Calculated properties

Compound, Case, Theory, Remark, "Eth (thermochemical, 0 K) [eV]"
gas-phase DEA reaction CoBr2 + e⁻ → CoBr⁻ + Br, -, r²SCAN-D4//ωB97X-D3(BJ), not checked against measurements; a ground state's spin is unsure, 2.16
the gas-phase dissociative electron attachment e⁻ + CH2OH → CH2 + OH⁻, parent molecule: hydroxymethyl radical, ωB97M-V//ωB97X-D3(BJ), not checked against measurements, 2.86
the gas-phase dissociative ionization e⁻ + PO2Cl → POCl + O⁺ + 2 e⁻, -, ωB97M-V//ωB97X-D3(BJ), not checked against measurements, 18.57
the gas-phase dissociative ionization e⁻ + CH3F → CH2F + H⁺ + 2 e⁻, -, ωB97M-V//ωB97X-D3(BJ), -, 17.72
the gas-phase ion-pair formation e⁻ + Si(O)MeF → SiOF⁻ + CH3⁺ + e⁻, -, ωB97M-V//ωB97X-D3(BJ), not checked against measurements, 10.56
electron-impact cracking of SiBr2I gas to SiBr2⁺ + I + 2e⁻, -, PBE0-D3(BJ)//ωB97X-D3(BJ), not checked against measurements, 10.77
the gas-phase dissociative ionization e⁻ + AsO(OH) → As(OH) + O⁺ + 2 e⁻, -, r²SCAN-D4//ωB97X-D3(BJ), not checked against measurements, 19.30
the gas-phase ion-pair formation e⁻ + tBuCHO → CH3C(CH2)(CH3)CHO⁺ (rearranged) + H⁻ + e⁻, "parent molecule: 2,2-dimethylpropanal", CCSD(T)//ωB97X-D3(BJ), not checked against measurements, 10.46
electron-impact cracking of SO(OH)2 gas to S(OH)2⁺ + O + 2e⁻, parent molecule: sulfurous acid, CCSD(T)//ωB97X-D3(BJ), not checked against measurements, 13.77
gas-phase dissociative electron attachment e⁻ + ZnMe(iPr) → ZnMe⁻ + iPr, -, PBE0-D3(BJ)//ωB97X-D3(BJ), not checked against measurements, 1.75
gas-phase dissociative electron attachment e⁻ + SbH(NHMe)2 → SbH(NHMe) + NHMe⁻, -, B2GP-PLYP-D3(BJ)//ωB97X-D3(BJ), not checked against measurements, 2.08
gas-phase ion-pair formation e⁻ + BH2(OEt) → BH2⁻ + OEt⁺ (rearranged) + e⁻, -, PBE0-D3(BJ)//ωB97X-D3(BJ), not checked against measurements; a ground state's spin is unsure, 11.78
the gas-phase dissociative ionization e⁻ + AlCl2(OH2) → AlCl(OH2)⁺ + Cl + 2 e⁻, -, r²SCAN-D4//ωB97X-D3(BJ), not checked against measurements, 11.15
gas-phase dissociative electron attachment e⁻ + Si(tBu)Cl2 → Si(tBu)Cl + Cl⁻, -, ωB97M-V//ωB97X-D3(BJ), not checked against measurements, -0.24
gas-phase dissociative electron attachment e⁻ + GeEt3 → GeEt2⁻ + C2H5, -, PBE0-D3(BJ)//ωB97X-D3(BJ), not checked against measurements, 1.29
gas-phase dissociative ionization e⁻ + Mo(iPr)Cl5 → Mo(iPr)Cl4⁺ (rearranged) + Cl + 2 e⁻, -, PBE0-D3(BJ)//ωB97X-D3(BJ), not checked against measurements, 8.97
electron-impact ion-pair formation from gas-phase Ru(C2H4)(CO)2 producing Ru(C2H4)(CO)⁻ and CO⁺, -, r²SCAN-D4//ωB97X-D3(BJ), not checked against measurements, 14.80
the gas-phase dissociative ionization e⁻ + SF4Br → SF3Br + F⁺ + 2 e⁻, -, CCSD(T)//ωB97X-D3(BJ), "not checked against measurements; a species has a lower, rearranged form; the neutral has a lower form", 18.74
electron-impact production of I⁺ from gaseous VI with neutral V and 2 free electrons in the final state, -, ωB97M-V//ωB97X-D3(BJ), "not checked against measurements; includes a large, rough spin-orbit shift; a ground state's spin is unsure", 13.22
gas-phase dissociative ionization e⁻ + SiH2(OSiMe3) → SiH2 + OSiMe3⁺ (rearranged) + 2 e⁻, -, B2GP-PLYP-D3(BJ)//ωB97X-D3(BJ), not checked against measurements, 10.54
the gas-phase dissociative ionization e⁻ + MoSCl2 → MoSCl + Cl⁺ + 2 e⁻, -, B2GP-PLYP-D3(BJ)//ωB97X-D3(BJ), not checked against measurements; spin-contaminated, 17.11
the gas-phase dissociative electron attachment e⁻ + CF2BrCF2Br → CF2Br⁻ + CF2Br, "parent molecule: 1,2-dibromotetrafluoroethane", PBE0-D3(BJ)//ωB97X-D3(BJ), not checked against measurements, 1.43
the gas-phase ion-pair formation e⁻ + Ti(vinyl)Cl3 → TiCl3⁻ + C2H3⁺ + e⁻, -, r²SCAN-D4//ωB97X-D3(BJ), not checked against measurements, 9.54
process SnH2I2(g) + e⁻ → SnH2I(g) + I⁺(g) + 2e⁻, -, B2GP-PLYP-D3(BJ)//ωB97X-D3(BJ), not checked against measurements, 12.95
gas-phase ion-pair formation e⁻ + Fe(CO)4(NCMe) → Fe(CO)3(NCMe)⁻ + CO⁺ + e⁻, NCMe: acetonitrile, B2GP-PLYP-D3(BJ)//ωB97X-D3(BJ), not checked against measurements; the double hybrid and the other functionals disagree; spin-contaminated, 16.55
H⁻ production by DEA to gas-phase RuH2(CO)2 with RuH(CO)2 as the neutral fragment, -, CCSD(T)//ωB97X-D3(BJ), not checked against measurements, 2.30
the gas-phase dissociative ionization e⁻ + GaMe3(SMe2) → GaMe2(SMe2) + CH3⁺ + 2 e⁻, -, B2GP-PLYP-D3(BJ)//ωB97X-D3(BJ), not checked against measurements, 13.01
fragmentation of gaseous TaF4(OH) into TaF4 and OH⁻ upon electron capture, -, ωB97M-V//ωB97X-D3(BJ), not checked against measurements, 3.27
the gas-phase ion-pair formation e⁻ + SnH3(OMe) → SnH3⁻ + OCH3⁺ (rearranged) + e⁻, -, r²SCAN-D4//ωB97X-D3(BJ), not checked against measurements, 8.62
the gas-phase ion-pair formation e⁻ + SiOClBr → SiOCl⁺ + Br⁻ + e⁻, -, B2GP-PLYP-D3(BJ)//ωB97X-D3(BJ), not checked against measurements, 9.58
process TiF4(OH2)(g) + e⁻ → TiF3(OH2)(g) + F⁺(g) + 2e⁻, -, r²SCAN-D4//ωB97X-D3(BJ), not checked against measurements, 23.42
gas-phase dissociative electron attachment e⁻ + AlMe3(py) → AlMe2(py)⁻ + CH3, py: pyridine, PBE0-D3(BJ)//ωB97X-D3(BJ), not checked against measurements; a ground state's spin is unsure, 2.55